First-principles data

bare (111)-oriented gold surface, ordered monolayer of the amine C12H27N (R-NH2 → RNH2*, R = dodecyl) by BEEF-vdW on rev-vdW-DF2 geometries (remark: not checked against measurements; without the herringbone reconstruction; a small difference, which magnifies errors) -> differential reaction energy per molecule from 3.92 to 4.58 molecules/nm² (negative = favorable) -1.6 eV
pristine ($\bar{1}$11) facet of monoclinic-phase ZrO$_2$, ordered monolayer of C6H6O (R-OH → RO* + H*, R = phenyl, H* on a surface anion) by BEEF-vdW on rev-vdW-DF2 geometries (remark: not checked against measurements; a small difference, which magnifies errors) -> differential reaction energy per molecule from 2.25 to 4.51 molecules/nm² (negative = favorable) -0.7 eV
bare rutile GeO$_2$(110), ordered monolayer of the carboxylic acid C11H5F17O2 (R-COOH → RCOO* + H*, R = 1H,1H,2H,2H-perfluorodecyl, H* on a surface anion) by optB88-vdW on rev-vdW-DF2 geometries (remark: not checked against measurements; sensitive to the slab's thickness; a small difference, which magnifies errors) -> differential reaction energy per molecule from 2.24 to 2.80 molecules/nm² (negative = favorable) -3.8 eV, differential reaction energy per molecule from 2.80 to 3.74 molecules/nm² (negative = favorable) -1.6 eV
bare rutile TiO$_2$(110), ordered monolayer of the thiol C6H5F9S (R-SH → RS* + H*, R = 1H,1H,2H,2H-perfluorohexyl, H* on a surface anion) by optB88-vdW on rev-vdW-DF2 geometries (remark: not checked against measurements; sensitive to the slab's thickness; a small difference, which magnifies errors) -> differential reaction energy per molecule from 2.09 to 2.61 molecules/nm² (negative = favorable) -1.2 eV
clean MgO(100) surface, ordered monolayer of the sulfonic acid C8H18O3S (R-SO3H → RSO3* + H*, R = octyl, H* on a surface anion) by r²SCAN+rVV10 on rev-vdW-DF2 geometries (remark: not checked against measurements; a small difference, which magnifies errors) -> differential reaction energy per molecule from 3.25 to 3.79 molecules/nm² (negative = favorable) -0.8 eV, differential reaction energy per molecule from 3.79 to 4.55 molecules/nm² (negative = favorable) -4.1 eV
clean TiC(100) surface, ordered monolayer of the amine C8H19N (R-NH2 → RNH2*, R = octyl) by r²SCAN+rVV10 on rev-vdW-DF2 geometries (remark: not checked against measurements; a small difference, which magnifies errors) -> differential reaction energy per molecule from 3.57 to 4.29 molecules/nm² (negative = favorable) -1.0 eV, differential reaction energy per molecule from 4.29 to 5.36 molecules/nm² (negative = favorable) -1.3 eV
bare tetragonal SrTiO3(001), TiO2-ended, ordered monolayer of the phosphonic acid C4H11O3P (R-PO(OH)2 → RPO3H* + H*, R = butyl, H* on a surface anion) by BEEF-vdW on rev-vdW-DF2 geometries (remark: not checked against measurements; a small difference, which magnifies errors; at one density or more, a proton has passed between the heads, so the equation gives their average form) -> differential reaction energy per molecule from 3.30 to 4.95 molecules/nm² (negative = favorable) -0.5 eV
pristine (001) facet of monoclinic-phase HfO$_2$, ordered monolayer of the phosphonic acid C11H26NO3P (R-PO(OH)2 → RPO3H* + H*, R = 11-aminoundecyl, H* on a surface anion) by optB88-vdW on rev-vdW-DF2 geometries (remark: not checked against measurements; the surface may rebuild to a lower form; a small difference, which magnifies errors; at one density or more, protons moved, so the layer isn't quite the equation's product; at one density or more, includes a rearrangement of the surface) -> differential reaction energy per molecule from 2.53 to 3.79 molecules/nm² (negative = favorable) -4.6 eV
bare rutile SnO2(110), ordered monolayer of the amine C12H27N (R-NH2 → RNH2*, R = dodecyl) by r²SCAN+rVV10 on rev-vdW-DF2 geometries (remark: not checked against measurements; sensitive to the slab's thickness; a small difference, which magnifies errors) -> differential reaction energy per molecule from 2.33 to 3.11 molecules/nm² (negative = favorable) -2.2 eV
bare (110)-oriented copper surface, ordered monolayer of the phosphonic acid C18H39O3P (R-PO(OH)2 → RPO3H* + ½ H2, R = octadecyl) by r²SCAN+rVV10 on rev-vdW-DF2 geometries (remark: not checked against measurements; a thicker slab binds a little more weakly; a small difference, which magnifies errors) -> differential reaction energy per molecule from 3.19 to 3.72 molecules/nm² (negative = favorable) -5.0 eV, differential reaction energy per molecule from 3.72 to 4.46 molecules/nm² (negative = favorable) -4.7 eV
bare AlN(10-10), ordered monolayer of the phosphonic acid C7H9O3P (R-PO(OH)2 → RPO3H* + H*, R = benzyl, H* on a surface anion) by optB88-vdW on rev-vdW-DF2 geometries (remark: not checked against measurements; a small difference, which magnifies errors; at one density or more, protons moved, so the layer isn't quite the equation's product; at one density or more, the molecules pull a cation off the surface, and may etch it) -> differential reaction energy per molecule from 3.24 to 4.32 molecules/nm² (negative = favorable) -3.5 eV
bare RuO2(110), ordered monolayer of the phosphonic acid C18H39O3P (R-PO(OH)2 → RPO3H* + H*, R = octadecyl, H* on a surface anion) by BEEF-vdW on rev-vdW-DF2 geometries (remark: not checked against measurements; r2SCAN+rVV10's magnetism here may be an artefact; a small difference, which magnifies errors; at one density or more, not every molecule is bonded to the surface; at one density or more, protons moved, so the layer isn't quite the equation's product; at one density or more, without spin, though the layer may be magnetic; at one density or more, a proton has passed between the heads, so the equation gives their average form) -> differential reaction energy per molecule from 3.40 to 5.10 molecules/nm² (negative = favorable) -2.1 eV
bare Ta(110), ordered monolayer of the carboxylic acid C12H24O3 (R-COOH → RCOO* + ½ H2, R = 11-hydroxyundecyl) by r²SCAN+rVV10 on rev-vdW-DF2 geometries (remark: not checked against measurements; a small difference, which magnifies errors; at one density or more, a carboxylate has bent over, and binds through its carbon too) -> differential reaction energy per molecule from 3.72 to 4.35 molecules/nm² (negative = favorable) -3.4 eV, differential reaction energy per molecule from 4.35 to 5.21 molecules/nm² (negative = favorable) -3.5 eV
clean TiN(100) surface, ordered monolayer of the alcohol C10H5F17O (R-OH → RO* + ½ H2, R = 1H,1H,2H,2H-perfluorodecyl) by optB88-vdW on rev-vdW-DF2 geometries (remark: not checked against measurements; a small difference, which magnifies errors) -> differential reaction energy per molecule from 2.80 to 3.20 molecules/nm² (negative = favorable) -3.1 eV, differential reaction energy per molecule from 3.20 to 3.74 molecules/nm² (negative = favorable) -2.7 eV
bare (111)-oriented rhodium surface, ordered monolayer of the carboxylic acid C5H10O2 (R-COOH → RCOO* + ½ H2, R = butyl) by r²SCAN+rVV10 on rev-vdW-DF2 geometries (remark: not checked against measurements; a small difference, which magnifies errors) -> differential reaction energy per molecule from 4.02 to 4.60 molecules/nm² (negative = favorable) -1.5 eV, differential reaction energy per molecule from 4.60 to 5.36 molecules/nm² (negative = favorable) -1.0 eV
bare (0001)-oriented ruthenium surface, ordered monolayer of the amine C18H39N (R-NH2 → RNH2*, R = octadecyl) by r²SCAN+rVV10 on rev-vdW-DF2 geometries (remark: not checked against measurements; a small difference, which magnifies errors) -> differential reaction energy per molecule from 3.97 to 4.54 molecules/nm² (negative = favorable) -1.8 eV, differential reaction energy per molecule from 4.54 to 5.29 molecules/nm² (negative = favorable) -1.4 eV
bare (110)-oriented molybdenum surface, ordered monolayer of the phosphonic acid C11H26NO3P (R-PO(OH)2 → RPO3H* + ½ H2, R = 11-aminoundecyl) by rev-vdW-DF2 (remark: not checked against measurements; a small difference, which magnifies errors) -> differential reaction energy per molecule from 3.58 to 4.09 molecules/nm² (negative = favorable) -4.2 eV, differential reaction energy per molecule from 4.09 to 4.77 molecules/nm² (negative = favorable) -4.5 eV
bare (111)-oriented silver surface, ordered monolayer of the alkyne C8H6 (R-C≡CH → RCC* + ½ H2, R = phenyl) by r²SCAN+rVV10 on rev-vdW-DF2 geometries (remark: not checked against measurements; a small difference, which magnifies errors) -> differential reaction energy per molecule from 3.47 to 3.97 molecules/nm² (negative = favorable) -1.3 eV, differential reaction energy per molecule from 3.97 to 4.63 molecules/nm² (negative = favorable) -0.8 eV
bare (111)-oriented iridium surface, ordered monolayer of the thiol C6HF5S (R-SH → RS* + ½ H2, R = pentafluorophenyl) by r²SCAN+rVV10 on rev-vdW-DF2 geometries (remark: not checked against measurements; a thicker slab probably binds a little more strongly; a small difference, which magnifies errors; at one density or more, a ring has leant over, and binds through its carbons) -> differential reaction energy per molecule from 2.62 to 3.14 molecules/nm² (negative = favorable) -1.3 eV, differential reaction energy per molecule from 3.14 to 3.93 molecules/nm² (negative = favorable) -0.9 eV
bare Ni(111), ordered monolayer of the thiol C6HF5S (R-SH → RS* + ½ H2, R = pentafluorophenyl) by optB88-vdW on rev-vdW-DF2 geometries (remark: not checked against measurements; a small difference, which magnifies errors; at one density or more, a lower structure may have been missed) -> differential reaction energy per molecule from 2.75 to 3.21 molecules/nm² (negative = favorable) -2.5 eV
hexagonal 4H-SiC(0001) with one OH per top-layer Si, ordered monolayer of the aminosilane C16H37NSi (O-H* + R-SiMe2(NMe2) → O-SiMe2R* + HNMe2, R = dodecyl) by rev-vdW-DF2 (remark: not checked against measurements; on the hexagonally stacked one of this polytype's two terraces; a small difference, which magnifies errors; at one density or more, the reference surface relaxed to a lower form) -> differential reaction energy per molecule from 2.44 to 3.05 molecules/nm² (negative = favorable) -0.7 eV
clean RuAl(110) surface, ordered monolayer of the alcohol C10H5F17O (R-OH → RO* + ½ H2, R = 1H,1H,2H,2H-perfluorodecyl) by optB88-vdW on rev-vdW-DF2 geometries (remark: not checked against measurements; r2SCAN+rVV10's magnetism here may be an artefact; a small difference, which magnifies errors) -> differential reaction energy per molecule from 2.28 to 2.66 molecules/nm² (negative = favorable) -2.4 eV, differential reaction energy per molecule from 2.66 to 3.19 molecules/nm² (negative = favorable) -2.6 eV
bare GaN(10-10), ordered monolayer of the phosphonic acid C8H19O3P (R-PO(OH)2 → RPO3H* + H*, R = octyl, H* on a surface anion) by BEEF-vdW on rev-vdW-DF2 geometries (remark: not checked against measurements; a small difference, which magnifies errors; at one density or more, protons moved, so the layer isn't quite the equation's product) -> differential reaction energy per molecule from 2.43 to 3.04 molecules/nm² (negative = favorable) -5.4 eV, differential reaction energy per molecule from 3.04 to 4.06 molecules/nm² (negative = favorable) -1.8 eV
bare ZrN(100), ordered monolayer of the carboxylic acid C11H5F17O2 (R-COOH → RCOO* + ½ H2, R = 1H,1H,2H,2H-perfluorodecyl) by rev-vdW-DF2 (remark: not checked against measurements; a small difference, which magnifies errors) -> differential reaction energy per molecule from 2.73 to 3.18 molecules/nm² (negative = favorable) -3.1 eV, differential reaction energy per molecule from 3.18 to 3.82 molecules/nm² (negative = favorable) -3.6 eV
bare (0001)-oriented titanium surface, ordered monolayer of the carboxylic acid C5H10O2 (R-COOH → RCOO* + ½ H2, R = butyl) by r²SCAN+rVV10 on rev-vdW-DF2 geometries (remark: not checked against measurements; r2SCAN+rVV10's magnetism here may be an artefact; a small difference, which magnifies errors; at one density or more, a carboxylate has bent over, and binds through its carbon too; at one density or more, without spin, though the layer may be magnetic) -> differential reaction energy per molecule from 3.85 to 4.49 molecules/nm² (negative = favorable) -5.5 eV, differential reaction energy per molecule from 4.49 to 5.39 molecules/nm² (negative = favorable) -3.3 eV
Si(111), with one OH on each top Si atom, ordered monolayer of the silanetriol C12H28O3Si (O-H* + R-Si(OH)3 → O-Si(OH)2R* + H2O, R = dodecyl) by r²SCAN+rVV10 on rev-vdW-DF2 geometries (remark: not checked against measurements; the silanes aren't cross-linked; a small difference, which magnifies errors) -> differential reaction energy per molecule from 3.13 to 3.91 molecules/nm² (negative = favorable) -1.4 eV
bare (111)-oriented platinum surface, ordered monolayer of the phosphonic acid C2H7O3P (R-PO(OH)2 → RPO3H* + ½ H2, R = ethyl) by optB88-vdW on rev-vdW-DF2 geometries (remark: not checked against measurements; a small difference, which magnifies errors; at one density or more, includes a rearrangement of the surface) -> differential reaction energy per molecule from 4.28 to 5.00 molecules/nm² (negative = favorable) -1.2 eV